Calculated properties

r2SCAN+rVV10 run on tetragonal AgGaS₂(101)/cubic TiPtGe(100) stack finished: work of separation = 1.64 J/m², shortest distance across = 2.31 Å, interface dipole = 0.75 eV
r2SCAN+rVV10 run on tetragonal YSi₂(001)/cubic Laves phase PrPt₂(100) stack finished: work of separation = 3.51 J/m², shortest distance across = 2.36 Å, contact potential = 0.29 eV
r2SCAN+rVV10 run on perovskite YScO₃(001)/cubic MgAl₂O₄(110) stack finished: work of separation = 2.63 J/m², shortest distance across = 1.77 Å, interface dipole = -0.77 eV
r2SCAN+rVV10 run on hexagonal Ti₂AlC(0001)/tetragonal RbN₃(001) stack (remark: this method failed a lab check: work of separation) finished: work of separation = 2.66 J/m²
r2SCAN+rVV10 run on rhombohedral NaHoS₂(101̄4)/c-BN(100) stack finished: work of separation = 0.99 J/m², shortest distance across = 1.90 Å, interface dipole = -0.87 eV
r2SCAN+rVV10 run on hexagonal Ru(0001)/trigonal SrZn₂As₂(0001) stack (remark: this method failed a lab check: work of separation) finished: work of separation = 2.42 J/m²
r2SCAN+rVV10 run on C2/c ZnSiO3(110) on Fm-3m KF(100) finished: work of separation = 0.53 J/m², shortest distance across = 1.93 Å, interface dipole = 2.48 eV
r2SCAN+rVV10 run on Tl(0001)/WO₃(010) (monoclinic tungsten trioxide structure) (remark: this method failed its lab check) finished: work of separation = 0.61 J/m², work of adhesion (at most twice the metal's surface energy) = 0.61 J/m², contact angle = 72 degrees
r2SCAN+rVV10 run on tetragonal AlGaAs₂(112) [zincblende (110)]/orthorhombic Bi₂GeO₅(100) stack finished: work of separation = 1.50 J/m², shortest distance across = 1.83 Å, interface dipole = 0.03 eV
r2SCAN+rVV10 run on tetragonal TiAlN₂(001) [rock salt (100)]/tetragonal ThOTe(001) stack (remark: this method failed a lab check: work of separation) finished: work of separation = 1.06 J/m²
r2SCAN+rVV10 run on Al(111) on Si-ended Mo5Si3(110) (W5Si3 structure) (remark: this method failed its lab check) finished: work of separation = 2.15 J/m², work of adhesion (at most twice the metal's surface energy) = 2.06 J/m², contact angle = 0 degrees
r2SCAN+rVV10 run on zinc-blende ZnTe(110)/orthorhombic GeS(100) stack finished: work of separation = 0.25 J/m², shortest distance across = 3.52 Å, interface dipole = -0.06 eV
r2SCAN+rVV10 run on cubic TiC(100)/orthorhombic K₂S₃(110) stack (remark: this method failed a lab check: work of separation) finished: work of separation = 0.43 J/m²
r2SCAN+rVV10 run on Ru(0001) on Al-ended V2AlC(0001) (211 MAX structure) (remark: this method failed its lab check) finished: work of separation = 4.84 J/m², work of adhesion (at most twice the metal's surface energy) = 4.84 J/m², contact angle = 61 degrees
r2SCAN+rVV10 run on cubic LaSn₃(110)/rhombohedral MoS₂(0001) stack (remark: this method failed a lab check: work of separation) finished: work of separation = 0.73 J/m²
r2SCAN+rVV10 run on orthorhombic Ag₃Sn(001)/cubic LaP(100) stack (remark: this method failed a lab check: work of separation) finished: work of separation = 1.12 J/m²
r2SCAN+rVV10 run on 1T'-MoTe₂(001)/monoclinic TaSb₂(101̄) stack finished: work of separation = 0.31 J/m², shortest distance across = 3.28 Å, contact potential = -0.14 eV
r2SCAN+rVV10 run on Al(001)/VC(001) (rock salt structure) (remark: this method failed its lab check) finished: work of separation = 1.87 J/m², work of adhesion (at most twice the metal's surface energy) = 1.87 J/m², contact angle = 56 degrees
r2SCAN+rVV10 run on CoAl(110)/WB(112) (α-MoB structure) finished: work of separation = 3.87 J/m², work of adhesion (at most twice the metal's surface energy) = 3.87 J/m², contact angle = 64 degrees, spacing = 1.35 Å
r2SCAN+rVV10 run on trigonal Ti₆O(0001)/fcc Ni(111) stack finished: work of separation = 5.50 J/m², shortest distance across = 2.30 Å
r2SCAN+rVV10 run on Cu(111) on LaScO3(001) (orthorhombic perovskite structure) (remark: this method failed a lab check: a work of adhesion's change between two substrates) finished: work of separation = 1.19 J/m², work of adhesion (at most twice the metal's surface energy) = 1.19 J/m², contact angle = 111 degrees
r2SCAN+rVV10 run on R-3m MgCN2(11-20) on Pnma GeSe(100) finished: work of separation = 0.35 J/m², shortest distance across = 2.67 Å, interface dipole = -0.11 eV
r2SCAN+rVV10 run on trigonal Pr₂O₂Se(0001)/trigonal Te(101̄0) stack finished: work of separation = 0.41 J/m², shortest distance across = 2.59 Å, interface dipole = -0.45 eV
r2SCAN+rVV10 run on tetragonal HfO₂(001)/monoclinic Zn₃Mo₂O₉(102̄) stack finished: work of separation = 1.32 J/m², shortest distance across = 1.94 Å, interface dipole = 0.41 eV
r2SCAN+rVV10 run on InSe(0001) [P6₃/mmc]/tetragonal CuAlSe₂(110) stack finished: work of separation = 0.19 J/m², shortest distance across = 3.46 Å, interface dipole = 0.06 eV
r2SCAN+rVV10 run on cubic RbMnF₃(100)/tetragonal Sr₂ZnN₂(001) stack finished: work of separation = 1.28 J/m², shortest distance across = 1.94 Å, interface dipole = 1.62 eV
r2SCAN+rVV10 run on W(110)/Ga₂O₃(100) (β-gallia structure) (remark: this method failed a lab check: a work of adhesion's change between two substrates) finished: work of separation = 1.90 J/m², work of adhesion (at most twice the metal's surface energy) = 1.90 J/m², contact angle = 121 degrees
r2SCAN+rVV10 run on Cmcm BaZnOS(110) on I41/amd ScVO4(100) finished: work of separation = 1.00 J/m², shortest distance across = 2.01 Å, interface dipole = -0.82 eV
r2SCAN+rVV10 run on cubic CdF₂(110)/rhombohedral ZnSnF₆(011̄2) stack finished: work of separation = 0.30 J/m², shortest distance across = 2.30 Å, interface dipole = 0.46 eV
r2SCAN+rVV10 run on cubic Nb₃Ge(111)/rhombohedral YOF(0001) stack (remark: this method failed a lab check: work of separation) finished: work of separation = 0.98 J/m²
r2SCAN+rVV10 run on Pm-3n V3Sb(100) on Ibam V6Si5(010) finished: work of separation = 4.60 J/m², shortest distance across = 2.20 Å, contact potential = -0.67 eV
r2SCAN+rVV10 run on hexagonal Ta₄AlC₃(0001)/cubic Fe₄N(111) stack finished: work of separation = 5.19 J/m², shortest distance across = 2.18 Å, contact potential = -0.73 eV